c-silicon, F_i–Ge_Si center; HSE06; complex binding energy (Fermi energy at the valence band edge, energy cost of separating the pair) -0.01 eV; complex binding energy (Fermi energy at mid-gap, energy cost of separating the pair) -0.01 eV; complex binding energy (Fermi energy at the conduction band edge, energy cost of separating the pair) 0.06 eV; complex binding energy (neutral defects, energy cost of separating the pair) -0.01 eV
YSc3O6 (Ia-3), F on O's site, in the growth that favours it most; r2SCAN with HSE06 band edges (remark: further charges may be stable); formation energy with the Fermi level at midgap -1.35 eV
IGZO (P2/m, No. 10), Sn_In–Ga_Zn center, ordered arrangement of the alloy atoms; HSE06; complex binding energy ((Ga_Zn-Sn_In)²⁺ formed from Ga_Zn⁺ + Sn_In⁺, energy cost of separating the pair) -0.33 eV
MgB2C2 (Cmce, No. 64), neutral point defect Vac_C, 8f site at (0, 0.08, 0.77), C-rich conditions; r2SCAN; defect formation energy 3.9 eV
rhombohedral lanthanum gallate (R-3c, No. 167), point defect Ga_La; HSE06; E(2+/0) - E_VBM 1.00 eV; E_CBM - E(2+/0) 4.47 eV; E(0/2-) - E_VBM 3.37 eV; E_CBM - E(0/2-) 2.10 eV
europium germanide (Eu2Ge) (Pnma, No. 62), (100) face, Eu-terminated, with Eu and 2 Ge beneath; r2SCAN; sphere-integrated magnetic moment of the topmost europium atoms 6.98 Bohr magnetons
Cu2InGaSe4 (I-4), (102) surface, ending in half a plane of Se over Cu2InGaSe2, from the bulk band edges; r2SCAN; conduction band minimum below the vacuum level 4.6 eV
Al4GeO8 (C2/m, No. 12), point defect Mg_Al, atomic position 4i: 0.24, 0, 0.64; r2SCAN with HSE06 band edges (remark: further charges may be stable); E(0/-) - E_VBM 1.70 eV; E_CBM - E(0/-) 4.25 eV
copper hafnium telluride (Cu2HfTe3) (C2/m, No. 12), (20-1) face, Te-terminated, with Te and Hf beneath, from the bulk band edges; HSE06; conduction band minimum below the vacuum level 4.2 eV
rutile tin dioxide, Vac_Sn–Ta_Sn center; HSE06 (remark: Ta_Sn–v_Sn(+2) can rearrange into a lower defect; the host may rearrange around Ta_Sn–v_Sn(+2); a lower state of Ta_Sn–v_Sn(+2) may be missing; Ta_Sn–v_Sn can rearrange into a lower defect; v_Sn(0) can rearrange into a lower defect; the host may rearrange around v_Sn(0); v_Sn can rearrange into a lower defect); complex binding energy ((Ta_Sn-Vac_Sn)²⁺ formed from Ta_Sn⁺ + Vac_Sn⁰ + h⁺, energy cost of separating the pair) 2.79 eV
zinc-blende gallium phosphide, point defect Ga_P; HSE06; E(-/2-) - E_VBM 1.43 eV; E_CBM - E(-/2-) 0.83 eV
ordered Mg0.5Cd0.5GeAs2 (I-4, No. 82), (101) face, terminated by a half layer of As, with Mg beneath, from the bulk band edges; r2SCAN+rVV10; conduction band minimum below the vacuum level 3.9 eV
praseodymium yttrium sulfide (PrY3S6) (P2_1/m, No. 11), (100) face, S-terminated, with Y beneath, from the bulk band edges; HSE06 (remark: 4f levels left out); ionization energy 5.7 eV
iron chromium silicide (Fe2CrSi) (Fm-3m, No. 225), (100) face, terminated by 2 Fe, with CrSi beneath and, on the other side, CrSi-terminated, with 2 Fe beneath; r2SCAN; mean specific surface energy 2.41 J m-2; isotropic part of the mean tensile surface stress 3.4 N/m
Rb2Pd3Se4 (Fddd), Rb vacancy; r2SCAN+rVV10 with HSE06 band edges; no. of unpaired electrons for defect charge 0 1; no. of unpaired electrons for defect charge -1 0.00
Na2CaZrSi2O7F2 (P21/c), Al on Zr's site; HSE06 (remark: further charges may be stable); E(0/-) - E_VBM 1.02 eV; E_CBM - E(0/-) 5.72 eV
Mn2FeAl3 intermetallic (P4/mmm, No. 123), Fe–Mn antisite pair, charge: 0; r2SCAN; close anti-site pair energy 0.31 eV
AlSr2BaO4F (I4/mcm, No. 140), point defect K_Ba; r2SCAN with HSE06 band edges (remark: further charges may be stable); emission FWHM at 300 K for electron capture in charge state 0 0.69 eV
YAlO3 (Pnma), Mg on Y's site, in the growth that favours it most; r2SCAN with HSE06 band edges; formation energy with the Fermi level at midgap -0.21 eV
nickel rhodium sulfide (NiRh2S4) (Fd-3m, No. 227), (111) face, terminated by a half layer of Rh, with Ni beneath; r2SCAN; surface energy γ 1.0 J m-2
ordered In0.5Ga0.5N (I-42d, No. 122); r2SCAN; V/N 13 Å³/atom
6H-zinc selenide (P6_3mc, No. 186), (11-20) face, ZnSe-terminated, with ZnSe beneath; r2SCAN; direction-averaged surface stress (tensile positive) 0.2 N/m
Sr2BiV3O11 (P-1), La on Sr's site, site 2i at 0.15 0.25 0.48; r2SCAN with HSE06 band edges (remark: further charges may be stable); FWHM at 300 K of the luminescence from hole capture by a centre of charge 0 0.68 eV
Mg8Pd2Zn intermetallic (C2/m, No. 12), (100) face, Mg-terminated, with Zn beneath; r2SCAN; work function φ 3.7 eV